Simulation summary

Compound  Symmetry  Method  Lattice parameter a [Å]  b-axis lattice constant [Å]  Cell length c [Å]
SnGaKSe₄  I222  HSEsol  6.404  8.216  8.199